DFT results

Compound & Symmetry & Case & Method & Remark & Calculated band gap [eV] \\
\hline
trigonal SnGeSi$_{4}$ & No. 156 & - & HSE03 & - & 0.52 \\
tetragonal BrCl₅Cs₂KMo & I4mm & - & DFT-HSE06 & - & 3.58 \\
trigonal ordered Si$_{0.5}$Sn$_{0.5}$ & No. 156 & - & r2SCANh & - & 0.95 \\
triclinic C$_{6}$H$_{12}$Te$_{2}$ & No. 2 & - & DFT-r2SCAN & - & 1.20 \\
monoclinic LaSiO & No. 12 & - & DFT-HSE06 & - & 0.97 \\
Mn6Te5S & R3 & +1.6% uniaxial strain along [11-20], other dimensions held & DFT-HSE06 & - & 1.67 \\
WC-type ruthenium monoboride & - & under 6 GPa & DFT (LDA) & - & 0.00 \\
orthorhombic Ti$_{2}$TaAlIr$_{4}$Ru$_{8}$ & No. 42 & - & DFT-r2SCAN & - & 0.00 \\
Rb2UF6 & P-62m & - & HISS & - & 5.29 \\
monoclinic ZrWSn$_{2}$S$_{8}$ & No. 12 & - & DFT-HSE06 & - & 0.00 \\
triclinic C$_{16}$H$_{4}$F$_{10}$N$_{4}$ & No. 2 & under 4 GPa & rVV10 & - & 1.82 \\
orthorhombic Cs$_{2}$ZnCl$_{3}$F$_{2}$ & No. 38 & ε_[010] = -0.5%, uniaxial & DFT-PBEsol & - & 0.00 \\
LiF2H & R-3m & - & DFT (LDA) & - & 8.12 \\
HgCoC4N4Se4 & I-4 & -1.6% biaxial strain in the (001) plane & DFT-r2SCAN & doubtful: it relaxed to a cell whose proportions differ from the given one's by over 8% & 1.80 \\
triclinic C$_{4}$H$_{10}$Br$_{2}$CuN$_{10}$ & No. 2 & under 8 GPa & HSEsol & - & 2.81 \\
triclinic C$_{9}$H$_{5}$N & No. 2 & -0.75% biaxial strain parallel to (001) & HSE06+D3(BJ) & - & 3.79 \\